Simulation summary

Formula & System & Method & Remark & Energy difference from the polar Pca2_1 film, E − E_film(Pca2_1) [meV per formula unit] \\
\hline
tetragonal (P42/nmc) HfO2 with Y on 12.5% of the cation sites and compensating vacancies on 3.12% of the O sites & clamped to the polar phase's (001) plane at 0% biaxial strain, in its own lowest orientation, one quasi-random Hf28Y4O62 cell & r2SCAN+rVV10 & this method missed its lab check; the tetragonal cell is distorted, and is tetragonal only on average & 8.8 \\